Computed values

When WMo₂Mn [No. 216] is calculated with MACE-MPA-0 (machine-learned potential) (remark: without LO-TO splitting), the highest Γ-point phonon frequency is 226 cm^-1.